Calculated properties

According to r2SCAN+rVV10, polar orthorhombic (Pca21) ZrO2 with Sc on 6.25% of the cation sites and V on 6.25% of the cation sites (stress-free, one quasi-random Zr28Sc2V2O64 cell, single domain, axis 1 the long one and 3 along the polarization as counted from fluorite) (remark: not checked against measurements) has an elastic tensor component C11 of 279 GPa, an elastic tensor component C22 of 356 GPa, an elastic tensor component C33 of 366 GPa, an elastic tensor component C23 of 120 GPa, an elastic tensor component C13 of 83 GPa and an elastic tensor component C12 of 107 GPa.

At the hybrid DFT (HSE06) level, wurtzite Al0.67Sc0.33N with Zn on 8.33% of the cation sites and O on 8.33% of the anion sites (stress-free, one quasi-random Al28Sc16Zn4N44O4 cell, single domain) (remark: not checked against measurements) shows an elastic tensor component C11 of 301 GPa, an elastic tensor component C12 of 153 GPa, an elastic tensor component C13 of 128 GPa, an elastic tensor component C33 of 181 GPa and an elastic tensor component C44 of 102 GPa.

According to DFT-PBEsol, Ca-substituted polar orthorhombic Hf0.5Zr0.5O2 with Ca on 6.25% of cation sites and 3.12% of the O sites vacant to compensate it ((111) film at -2% biaxial strain, one quasi-random Hf15Zr15Ca2O62 cell, single domain, axis 1 the long one and 3 along the polarization as counted from fluorite) (remark: not checked against measurements) has an elastic tensor component C11 of 378 GPa, an elastic tensor component C22 of 365 GPa, an elastic tensor component C33 of 366 GPa, an elastic tensor component C23 of 129 GPa, an elastic tensor component C13 of 136 GPa and an elastic tensor component C12 of 165 GPa.

According to DFT-PBEsol, Ba-substituted polar orthorhombic ZrO2 with Ba on 6.25% of cation sites and 3.12% of the O sites vacant to compensate it ((001) film at 0% biaxial strain, one quasi-random Zr30Ba2O62 cell, single domain, axis 1 the long one and 3 along the polarization as counted from fluorite) (remark: not checked against measurements) has an elastic tensor component C11 of 323 GPa, an elastic tensor component C22 of 302 GPa, an elastic tensor component C33 of 313 GPa, an elastic tensor component C23 of 100 GPa, an elastic tensor component C13 of 99 GPa and an elastic tensor component C12 of 121 GPa.

According to hybrid DFT (HSE06), wurtzite AlN with 4.17% Be and 4.17% Hf on the cation sublattice (stress-free, one quasi-random Al44Be2Hf2N48 cell, single domain) (remark: not checked against measurements) has an elastic tensor component C11 of 386 GPa, an elastic tensor component C12 of 140 GPa, an elastic tensor component C13 of 116 GPa, an elastic tensor component C33 of 350 GPa and an elastic tensor component C44 of 118 GPa.

At the r2SCAN+rVV10 level, Sr-substituted polar orthorhombic Hf0.5Zr0.5O2 with Sr on 3.12% of cation sites and 1.56% of the O sites vacant to compensate it ((001) film at -3% biaxial strain, one quasi-random Zr16Hf15SrO63 cell, single domain, axis 1 the long one and 3 along the polarization as counted from fluorite) (remark: not checked against measurements) shows an elastic tensor component C11 of 459 GPa, an elastic tensor component C22 of 370 GPa, an elastic tensor component C33 of 411 GPa, an elastic tensor component C23 of 150 GPa, an elastic tensor component C13 of 148 GPa and an elastic tensor component C12 of 210 GPa.

According to DFT (r2SCAN), wurtzite AlN with 8.33% Mg and 8.33% Si on the cation sublattice ((0001) film at -1% biaxial strain, one quasi-random Al40Mg4Si4N48 cell, single domain) (remark: not checked against measurements) has an elastic tensor component C11 of 409 GPa, an elastic tensor component C12 of 148 GPa, an elastic tensor component C13 of 105 GPa, an elastic tensor component C33 of 390 GPa and an elastic tensor component C44 of 114 GPa.

At the DFT-PBEsol level, polar orthorhombic (Pca21) Hf0.5Zr0.5O2 with Ta on 3.12% of the cation sites and N on 1.56% of the anion sites (stress-free, one quasi-random Zr16Hf15TaO63N cell, single domain, axis 1 the long one and 3 along the polarization as counted from fluorite) (remark: not checked against measurements) shows an elastic tensor component C11 of 379 GPa, an elastic tensor component C22 of 390 GPa, an elastic tensor component C33 of 381 GPa, an elastic tensor component C23 of 130 GPa, an elastic tensor component C13 of 116 GPa and an elastic tensor component C12 of 148 GPa.

According to r2SCAN+rVV10, wurtzite ZnO alloyed with Be at 8.33% of the cation sites ((0001) film at +2% biaxial strain, one quasi-random Zn44Be4O48 cell, single domain) (remark: not checked against measurements) has an elastic tensor component C11 of 213 GPa, an elastic tensor component C12 of 121 GPa, an elastic tensor component C13 of 110 GPa, an elastic tensor component C33 of 195 GPa and an elastic tensor component C44 of 46 GPa.

At the r2SCAN+rVV10 level, polar orthorhombic (Pca21) ZrO2 ((001) film at +3% biaxial strain, single domain, axis 1 the long one and 3 along the polarization as counted from fluorite) (remark: not checked against measurements) shows an elastic tensor component C11 of 168 GPa, an elastic tensor component C22 of 341 GPa, an elastic tensor component C33 of 328 GPa, an elastic tensor component C23 of 99 GPa, an elastic tensor component C13 of 45 GPa and an elastic tensor component C12 of 30 GPa.

At the r2SCAN+rVV10 level, wurtzite GaN with Sc on 41.7% of the cation sites, with the dopants filling whole columns along c (stress-free, Ga28Sc20N48 cell, single domain) (remark: not checked against measurements) shows an elastic tensor component C11 of 278 GPa, an elastic tensor component C12 of 147 GPa, an elastic tensor component C13 of 127 GPa, an elastic tensor component C33 of 215 GPa and an elastic tensor component C44 of 79 GPa.

At the DFT-PBEsol level, wurtzite AlN alloyed with Y at 33.3% of the cation sites ((0001) film at -3% biaxial strain, one quasi-random Al32Y16N48 cell, single domain) (remark: not checked against measurements) shows an elastic tensor component C11 of 246 GPa, an elastic tensor component C12 of 134 GPa, an elastic tensor component C13 of 130 GPa, an elastic tensor component C33 of 262 GPa and an elastic tensor component C44 of 47 GPa.

According to r2SCAN+rVV10, Lu-substituted polar orthorhombic HfO2 with Lu on 6.25% of cation sites and 1.56% of the O sites vacant to compensate it (stress-free, one quasi-random Hf30Lu2O63 cell, single domain, axis 1 the long one and 3 along the polarization as counted from fluorite) (remark: not checked against measurements) has an elastic tensor component C11 of 394 GPa, an elastic tensor component C22 of 402 GPa, an elastic tensor component C33 of 398 GPa, an elastic tensor component C23 of 132 GPa, an elastic tensor component C13 of 120 GPa and an elastic tensor component C12 of 155 GPa.

According to r2SCAN+rVV10, wurtzite Al0.75Sc0.25N with Ca on 2.08% of the cation sites and Zr on 2.08% of the cation sites (stress-free, one quasi-random Al34Sc12ZrCaN48 cell, single domain) (remark: not checked against measurements) has an elastic tensor component C11 of 316 GPa, an elastic tensor component C12 of 146 GPa, an elastic tensor component C13 of 129 GPa, an elastic tensor component C33 of 242 GPa and an elastic tensor component C44 of 100 GPa.

At the r2SCAN+rVV10 level, wurtzite AlN with Sc on 33.3% of the cation sites ((0001) film at +3% biaxial strain, one quasi-random Al32Sc16N48 cell, single domain) (remark: not checked against measurements) shows an elastic tensor component C11 of 289 GPa, an elastic tensor component C12 of 136 GPa, an elastic tensor component C13 of 131 GPa, an elastic tensor component C33 of 139 GPa and an elastic tensor component C44 of 127 GPa.

At the DFT (LDA) level, wurtzite ZnO alloyed with Ca at 8.33% of the cation sites ((0001) film at -3% biaxial strain, one quasi-random Zn44Ca4O48 cell, single domain) (remark: not checked against measurements) shows an elastic tensor component C11 of 208 GPa, an elastic tensor component C12 of 140 GPa, an elastic tensor component C13 of 134 GPa, an elastic tensor component C33 of 272 GPa and an elastic tensor component C44 of 28 GPa.